{"formula": "Ti4Rh3Zn", "sg": "P4/mmm", "xc": "r2SCAN meta-GGA", "formation energy from the elements [eV atom⁻¹]": -0.64}
{"formula": "Sr3LaCd4", "sg": "P4/mmm", "xc": "r2SCAN meta-GGA", "formation energy from the elements [eV atom⁻¹]": -0.35}